| crystal | symmetry | method | volume [Å³/atom] |
|---|---|---|---|
| ScInSnAl | Pmmm | PET-MAD-S 1.6 (machine-learned potential) | 21.0 |